DFT results

When atomic hydrogen adsorbed as a layer on Al/Rh-terminated RhAl(110) (lateral cell area: 1.01 nm²) is calculated with rev-vdW-DF2 (remark: not checked against measurements), the mean formation energy per adsorbate (1.0 per nm², against H2(g)) is -0.49 eV, the mean formation energy per adsorbate (4.0 per nm², against H2(g)) is -0.45 eV, the mean formation energy per adsorbate (5.9 per nm², against H2(g)) is -0.44 eV, the mean formation energy per adsorbate (7.9 per nm², against H2(g)) is -0.42 eV, the mean formation energy per adsorbate (11.9 per nm², against H2(g)) is -0.31 eV and the mean formation energy per adsorbate (13.8 per nm², against H2(g)) is -0.29 eV.

When an atomic C adlayer on Si-terminated C49-TiSi₂(021) (a < c < b) (lateral cell area: 1.36 nm²) is calculated with rev-vdW-DF2 (remark: not checked against measurements; the surface itself rearranges; lies above a mixture of thinner and denser layers in rev-vdW-DF2), the mean formation energy per adsorbate (8.1 per nm², against CH4(g) and H2(g)) is 1.87 eV.

When an adlayer of WCp on Si-terminated tetragonal WSi2(112) (lateral cell area: 1.24 nm²) is calculated with rev-vdW-DF2 (remark: not checked against measurements), the mean formation energy per adsorbate (0.8 per nm², against W(s), CH4(g) and H2(g)) is 3.85 eV, the mean formation energy per adsorbate (1.6 per nm², against W(s), CH4(g) and H2(g)) is 3.87 eV, the mean formation energy per adsorbate (2.4 per nm², against W(s), CH4(g) and H2(g)) is 3.92 eV, the mean formation energy per adsorbate (3.2 per nm², against W(s), CH4(g) and H2(g)) is 3.96 eV and the mean formation energy per adsorbate (4.0 per nm², against W(s), CH4(g) and H2(g)) is 4.53 eV.

When self-adsorbed atomic Rh on Rh(111) (lateral cell area: 1.01 nm²) is calculated with RPBE//rev-vdW-DF2 (remark: not checked against measurements; lies above a mixture of thinner and denser layers in rev-vdW-DF2), the mean formation energy per adsorbate (4.0 per nm², against Rh(s)) is 0.82 eV, the mean formation energy per adsorbate (6.0 per nm², against Rh(s)) is 0.64 eV, the mean formation energy per adsorbate (7.9 per nm², against Rh(s)) is 0.45 eV, the mean formation energy per adsorbate (9.9 per nm², against Rh(s)) is 0.37 eV, the mean formation energy per adsorbate (11.9 per nm², against Rh(s)) is 0.23 eV and the mean formation energy per adsorbate (13.9 per nm², against Rh(s)) is 0.13 eV.

When an adlayer of Cp on Ru/Si-terminated CsCl-type RuSi(110) (1.7 nm² cell) is calculated with rev-vdW-DF2 (remark: not checked against measurements), the mean formation energy per adsorbate (0.6 per nm², against CH4(g) and H2(g)) is 5.11 eV, the mean formation energy per adsorbate (1.2 per nm², against CH4(g) and H2(g)) is 5.08 eV, the mean formation energy per adsorbate (1.8 per nm², against CH4(g) and H2(g)) is 5.21 eV, the mean formation energy per adsorbate (2.4 per nm², against CH4(g) and H2(g)) is 5.21 eV, the mean formation energy per adsorbate (2.9 per nm², against CH4(g) and H2(g)) is 5.34 eV and the mean formation energy per adsorbate (3.5 per nm², against CH4(g) and H2(g)) is 5.46 eV.

We ran RPBE//rev-vdW-DF2 on an adlayer of MoCp on Si-terminated hexagonal MoSi2(10-11) (lateral cell area: 1.07 nm²) (remark: not checked against measurements; the surface itself rearranges) and found that its mean formation energy per adsorbate (4.7 per nm², against Mo(s), CH4(g) and H2(g)) is 6.87 eV.

When the (101̄2) facet of NbSi₂, Si-terminated, with adsorbed Si atoms (lateral cell area: 1.53 nm²) is calculated with RPBE//rev-vdW-DF2 (remark: not checked against measurements; the surface itself rearranges), the mean formation energy per adsorbate (2.0 per nm², against SiH4(g) and H2(g)) is -0.22 eV, the mean formation energy per adsorbate (3.9 per nm², against SiH4(g) and H2(g)) is -0.17 eV and the mean formation energy per adsorbate (5.9 per nm², against SiH4(g) and H2(g)) is -0.17 eV.

When Ru-covered RuAl(100) surface with Al termination (atomic Ru adlayer) (lateral cell area: 1.07 nm²) is calculated with rev-vdW-DF2 (remark: not checked against measurements; at best metastable in rev-vdW-DF2), the mean formation energy per adsorbate (22.3 per nm², against Ru(s)) is 0.56 eV.

When an adlayer of SiH3 on W(110) (1.14 nm² cell) is calculated with rev-vdW-DF2, the mean formation energy per adsorbate (0.9 per nm², against SiH4(g) and H2(g)) is -2.32 eV, the mean formation energy per adsorbate (3.5 per nm², against SiH4(g) and H2(g)) is -2.50 eV and the mean formation energy per adsorbate (4.4 per nm², against SiH4(g) and H2(g)) is -2.42 eV.

We ran r2SCAN+rVV10//rev-vdW-DF2 on a layer of O adatoms on Si-terminated RhSi (011) (MnP-type, axes b < a < c) (lateral cell area: 1.58 nm²) (remark: not checked against measurements; the surface itself rearranges; at best metastable in rev-vdW-DF2; may be far too high, as forms that rebuild the surface were set aside) and found that its mean formation energy per adsorbate (15.2 per nm², against O2(g)) is -2.32 eV.

We ran rev-vdW-DF2 on O adatom overlayer on Ir(111) (lateral cell area: 1.03 nm²) and found that its mean formation energy per adsorbate (13.6 per nm², against O2(g)) is -1.31 eV.

When atomic nitrogen adsorbed as a layer on Ni/Si-terminated NiSi(111) (lateral cell area: 1.16 nm²) is calculated with r2SCAN+rVV10//rev-vdW-DF2 (remark: not checked against measurements; the surface itself rearranges; lies above a mixture of thinner and denser layers in rev-vdW-DF2), the mean formation energy per adsorbate (8.6 per nm², against N2(g)) is -0.78 eV and the mean formation energy per adsorbate (12.1 per nm², against N2(g)) is -0.72 eV.

We ran r2SCAN+rVV10//rev-vdW-DF2 on Al adatom overlayer on Mo(110) (lateral cell area: 1.12 nm²) (remark: not checked against measurements) and found that its mean formation energy per adsorbate (0.9 per nm², against Al(s)) is -0.48 eV, its mean formation energy per adsorbate (10.7 per nm², against Al(s)) is -0.95 eV, its mean formation energy per adsorbate (12.5 per nm², against Al(s)) is -0.92 eV and its mean formation energy per adsorbate (14.3 per nm², against Al(s)) is -0.89 eV.

When O adatom overlayer on Cu(111) (lateral cell area: 0.9 nm²) is calculated with optB88-vdW//rev-vdW-DF2 (remark: the surface itself rearranges), the mean formation energy per adsorbate (5.5 per nm², against O2(g)) is -1.73 eV and the mean formation energy per adsorbate (6.7 per nm², against O2(g)) is -1.71 eV.

When a Cp adlayer on aluminum-terminated Al₃Ti(110) (lateral cell area: 1.4 nm²) is calculated with optB88-vdW//rev-vdW-DF2 (remark: not checked against measurements; the surface itself rearranges; a forced packing, past saturation), the mean formation energy per adsorbate (6.4 per nm², against CH4(g) and H2(g)) is 6.49 eV.

We ran RPBE//rev-vdW-DF2 on SiCl overlayer on Ru(0001) (lateral cell area: 1.02 nm²) and found that its mean formation energy per adsorbate (10.8 per nm², against SiH4(g), HCl(g) and H2(g)) is -1.33 eV.

We ran RPBE//rev-vdW-DF2 on C₂H₅ overlayer on Pt(111) (lateral cell area: 1.29 nm²) (remark: a forced packing, past saturation) and found that its mean formation energy per adsorbate (10.1 per nm², against CH4(g) and H2(g)) is 3.30 eV.

We ran r2SCAN+rVV10//rev-vdW-DF2 on an adlayer of TiCp on N/Ti-terminated TiN(100) (lateral cell area: 1.07 nm²) (remark: not checked against measurements; may be too high, as it was run without spin) and found that its mean formation energy per adsorbate (2.8 per nm², against Ti(s), CH4(g) and H2(g)) is 4.87 eV, its mean formation energy per adsorbate (3.7 per nm², against Ti(s), CH4(g) and H2(g)) is 4.84 eV and its mean formation energy per adsorbate (4.7 per nm², against Ti(s), CH4(g) and H2(g)) is 5.31 eV.

We ran r2SCAN+rVV10//rev-vdW-DF2 on atomic bromine adsorbed as a layer on Hf/N-terminated HfN(100) (lateral cell area: 1.03 nm²) (remark: not checked against measurements; the surface itself rearranges; at best metastable in rev-vdW-DF2; a forced packing, past saturation; the program warned about an electronic state) and found that its mean formation energy per adsorbate (10.7 per nm², against Br2(g)) is -2.11 eV.

When SiH overlayer on Ni(111) (lateral cell area: 0.85 nm²) is calculated with RPBE//rev-vdW-DF2 (remark: not checked against measurements; lies above a mixture of thinner and denser layers in rev-vdW-DF2), the mean formation energy per adsorbate (10.6 per nm², against SiH4(g) and H2(g)) is -0.67 eV.

When CHC overlayer on Al₃Sc(111) with both Al and Sc exposed (lateral cell area: 1.16 nm²) is calculated with RPBE//rev-vdW-DF2 (remark: not checked against measurements), the mean formation energy per adsorbate (0.9 per nm², against CH4(g) and H2(g)) is 3.71 eV.

We ran optB88-vdW//rev-vdW-DF2 on an adlayer of C2H5 on Al/Ir-terminated IrAl(110) (1.02 nm² cell) (remark: not checked against measurements) and found that its mean formation energy per adsorbate (1.0 per nm², against CH4(g) and H2(g)) is 1.02 eV, its mean formation energy per adsorbate (2.0 per nm², against CH4(g) and H2(g)) is 0.99 eV, its mean formation energy per adsorbate (2.9 per nm², against CH4(g) and H2(g)) is 0.98 eV, its mean formation energy per adsorbate (3.9 per nm², against CH4(g) and H2(g)) is 0.98 eV, its mean formation energy per adsorbate (4.9 per nm², against CH4(g) and H2(g)) is 0.99 eV and its mean formation energy per adsorbate (5.9 per nm², against CH4(g) and H2(g)) is 1.02 eV.

When an adlayer of SiH on Co/Si-terminated CoSi2(110) (1.21 nm² cell) is calculated with r2SCAN+rVV10//rev-vdW-DF2 (remark: not checked against measurements), the mean formation energy per adsorbate (0.8 per nm², against SiH4(g) and H2(g)) is -1.08 eV, the mean formation energy per adsorbate (2.5 per nm², against SiH4(g) and H2(g)) is -0.92 eV, the mean formation energy per adsorbate (4.9 per nm², against SiH4(g) and H2(g)) is -0.92 eV, the mean formation energy per adsorbate (7.4 per nm², against SiH4(g) and H2(g)) is -0.93 eV, the mean formation energy per adsorbate (9.9 per nm², against SiH4(g) and H2(g)) is -0.91 eV and the mean formation energy per adsorbate (10.7 per nm², against SiH4(g) and H2(g)) is -0.82 eV.

When an adlayer of dmap on Al/Ni-terminated NiAl(110) (0.94 nm² cell, dmap: 1-dimethylamino-2-propoxide) is calculated with r2SCAN+rVV10//rev-vdW-DF2 (remark: not checked against measurements), the mean formation energy per adsorbate (1.1 per nm², against CH4(g), H2O(g), NH3(g) and H2(g)) is 3.40 eV, the mean formation energy per adsorbate (2.1 per nm², against CH4(g), H2O(g), NH3(g) and H2(g)) is 3.75 eV, the mean formation energy per adsorbate (3.2 per nm², against CH4(g), H2O(g), NH3(g) and H2(g)) is 3.98 eV and the mean formation energy per adsorbate (4.3 per nm², against CH4(g), H2O(g), NH3(g) and H2(g)) is 4.17 eV.